Computed values

Task: estimate the HSE06 on r2SCAN geometries result for an In atom (bonded to 5 O; 3.48 Å from the defect) at an O vacancy (charge +2; the missing O was bonded to 1 In, 2 Ga and 1 Zn; nearest metals Ga at 2.2 Å, Ga at 2.2 Å, In at 2.3 Å, Zn at 2.7 Å and In at 3.3 Å) in InGaZnO4 in the amorphous state (remark: such values missed their lab check, which had only other elements; a learned potential made the glass).
Answer: ¹¹⁵In C_Q -278 MHz